First-principles data

| Crystal | Case | Method | Remark | Segregation energy at the most stable site, relative to the most stable site in bulk Mo (negative = bound) [eV] |
|---|---|---|---|---|
| C at the Σ9 (114)[1-10] symmetric tilt grain boundary in bcc Mo | 1.19 solute atoms per nm² | RPBE | the same calculation in r2SCAN missed its lab check | -2.50 |